Within r²SCAN on r²SCAN+rVV10 geometries, intact adsorbed Al(OMe)3 on α-cristobalite SiO2(101) with 4.9 single silanols per nm² (coverage 0.61 per nm²) is found to have a ΔVL on adsorption with respect to the adsorbate-free substrate of -0.01 eV.